{"formula": "B2 AuCd", "sg": "#221", "xc": "r²SCAN", "average Bader volume of Au [Å³]": 21.6, "average Bader volume of Cd [Å³]": 16.1}
{"formula": "YCuP2", "sg": "P4/nmm", "xc": "r²SCAN", "partial DOS of Y 4d states at EF per eV and Y atom": 0.15, "partial DOS of Cu 3d states at EF per eV and Cu atom": 0.11, "partial DOS of P 3p states at EF per eV and P atom": 0.26}
{"formula": "Rb2Zn5Sb4", "sg": "#63", "xc": "r2SCAN+rVV10", "shortest Zn–Sb distance [Å]": 2.64, "shortest Rb–Zn distance [Å]": 3.60}
{"formula": "Y2Ni2Ir", "sg": "#15", "xc": "r²SCAN", "Fermi-level density of states g(EF) in the presence of SOC [per eV per atom]": 0.61, "spin-orbit-corrected cohesive energy E_coh [eV per atom]": 5.29}
{"formula": "TiVPt14", "sg": "#123", "xc": "r²SCAN", "formation energy [eV per atom]": -0.4}
{"formula": "Mn4SnO8", "sg": "#12", "xc": "r2SCAN+U", "modulus of rigidity [GPa]": 52.2, "Young's modulus [GPa]": 127, "Poisson's coefficient ν": 0.22, "D_calc [g/cm³]": 4.87, "bulk modulus [GPa]": 56.2, "elastic anisotropy index Aᵁ": 2.5}
{"formula": "Sc6IrGa3", "sg": "#11", "case": "193Ir Mössbauer effect", "xc": "r²SCAN", "Ir isomer shift relative to Ir metal [mm/s]": 1.77}
{"formula": "Ni4RhPt4", "sg": "#139", "xc": "r²SCAN", "plasma frequency [eV]": 5.63, "Fermi velocity vF (rms) [×10⁵ m/s]": 4.14, "product of resistivity and mean free path [×10⁻¹⁶ Ω m²]": 8.12, "smallest principal plasma frequency [eV]": 5.61, "maximum plasma frequency [eV]": 5.65, "resistivity scaling figure of merit ρλ for the best axis [×10⁻¹⁶ Ω m²]": 7.88}
{"formula": "Ba5CaMg4", "sg": "P4/mmm", "xc": "r²SCAN", "resistivity × MFP, worst axis [×10⁻¹⁶ Ω m²]": 49.0}
{"formula": "NiCoMnSe3", "sg": "#11", "xc": "r2SCAN+rVV10", "n(Se 4p) per atom summed over filled states": 4.6, "centre of gravity of the occupied Se 4p states with respect to the Fermi energy [eV]": -3.76}
{"formula": "Ba3As2", "sg": "P-3m1", "xc": "r2SCAN+SOC", "spin splitting ΔEVB [meV]": 0.00, "spin-splitting parameter α of the valence band [eV Å]": 0.00, "spin splitting ΔCB [meV]": 0.00, "spin-splitting coefficient αCB [eV Å]": 0.00}
{"formula": "Co3Ir2", "sg": "C2/m", "xc": "r²SCAN", "average Bader charge of Co [e]": 0.37, "average Bader charge of Ir [e]": -0.55}